Simulation summary

compound & space group & case & theory & EA [eV] \\
\hline
Pb4O2SBr2 & C2/m & sheet, 1 layer & HLE16 & 3.96 \\
BaPo & Fm-3m & (110) surface, 10.0 Å film & HSE06 hybrid DFT & 2.24 \\